orthorhombic TaCrSr4O8 [Cmmm], at T = 300 K | r²SCAN+U | cubic-to-harmonic force ratio in percent at classical thermal displacements: 13 | percentage contribution of four-phonon processes to the scattering of heat-carrying phonons: 15 | 100 × κ_C/(κ_P + κ_C): 11
elpasolite ScNaCs2F6, holes | HSE06+SOC (remark: The holes are so heavy that they may hop rather than move in bands, which the calculation assumes) | thermoelectric power at 900 K and a carrier density of 1e+18 cm⁻³: 914 uV/K | thermoelectric power at 900 K and a carrier density of 1e+19 cm⁻³: 716 uV/K | thermoelectric power at 900 K and a carrier density of 1e+20 cm⁻³: 518 uV/K | thermoelectric power at 900 K and a carrier density of 1e+21 cm⁻³: 320 uV/K